DFT results

Q: What does r2SCAN+rVV10 give for a Co2MnSi (110)/copper cadmium germanium selenide (001) junction?
A: The minimum interfacial distance is 2.28 Å and the interface dipole (ID) is 0.10 eV.

Task: estimate the r2SCAN+rVV10 result for a triiron aluminide (100)/barium zirconate (100) junction.
Answer: minimum interfacial distance 1.97 Å and interface dipole (ID) 0.76 eV

Q: What does r2SCAN+rVV10 give for a ThNi2 (10-11)/hexagonal gallium nitride (10-10) junction?
A: The minimum interfacial distance is 2.30 Å and the interface dipole (ID) is -0.93 eV.

Task: estimate the r2SCAN+rVV10 result for P4/n SrBr2(100) on Cccm SrGa2Te4(110).
Answer: separation work 0.54 J/m2, minimum interfacial distance 2.49 Å and interface dipole (ID) -0.21 eV

Task: estimate the r2SCAN+rVV10 with HSE06 band edges result for HgCdTe2 (001) [zincblende (100)] on top of silver iodide (100) (remark: not checked against measurements).
Answer: ΔEv (HgCdTe2 relative to AgI) 0.30 eV and ΔEc (HgCdTe2 relative to AgI) -1.55 eV

Q: What does HSE06 give for (101)-oriented TiSi contact on (001)-oriented silicon, with antimony substituted for silicon at the interface (1.69×10¹⁴ per cm²) (remark: a nearly equal site gives another shift; an idealized interface; the same calculation in r2SCAN failed its lab check)?
A: The n-type Schottky barrier ΦBn is 0.22 eV and the p-type SBH is 0.94 eV.

Q: What does r2SCAN+rVV10 give for a copper germanium selenide (010)/germanium selenide (001) junction?
A: The separation work is 0.46 J/m2, the minimum interfacial distance is 2.45 Å and the interface dipole (ID) is 0.68 eV.

Task: estimate the r2SCAN+rVV10 result for a nickel monoaluminide (110)/AlInAs2 (100) [zincblende (110)] junction (remark: this method failed a lab check: work of separation).
Answer: separation work 1.68 J/m2